DFT results

MN15 gives CaLa2O4 (No. 227) (using the CaLu2O4 cell parameters) a computed energy band gap of 6.61 eV. PBE0-1/3 predicts that Cd3S2Te (No. 8) (ε_biax = +1.5% in the (001) plane) has a computed energy band gap of 2.60 eV. HSE06+D3 gives C6H14N2 (No. 14) (ε_biax = +1.5% in the (001) plane) a computed energy band gap of 5.78 eV. DFT-HSE06 gives Sr4TaNbO9 (No. 158) a computed energy band gap of 5.53 eV. PBEsol+SOC gives TaPt (No. 221) (using the TaCo cell parameters) a computed energy band gap of 0.00 eV. Measurements on unstrained TaPt (phase not stated) find a band gap of 0 eV (a metal, no gap). DFT-HSE06 predicts that Sr2Cu2O5 (No. 55) (uniaxial strain ∥ [100]: +2.4%) (remark: doubtful) has a computed energy band gap of 0.48 eV. mBJ gives GeSe2 (No. 122) (external pressure of 4 GPa) a computed energy band gap of 1.75 eV. In experiments on GeSe2 (amorphous) at ambient pressure, the optical gap is 2.25 eV. mBEEF gives TaWS5 (C2/c) (at 4.5 GPa) a computed energy band gap of 0.00 eV. HISS predicts that C4H10 (No. 14) (external pressure of 1 GPa) has a computed energy band gap of 9.47 eV. DFT-PBEsol gives HfZr2VN4 (No. 8) (uniaxial strain ∥ [100]: -1.5%) a computed energy band gap of 0.00 eV. DFT-PBEsol gives B19 TiPt (No. 51) (ε_biax = +2% in the (100) plane) a computed energy band gap of 0.00 eV. DFT-HSE06 predicts that kesterite Cu2ZnSnSe4 (I-4) (-1% uniaxial strain along [100]) has a computed energy band gap of 0.80 eV. Experimentally, unstrained Cu2ZnSnSe4 (I-4) has a band gap of 1.0 eV (direct).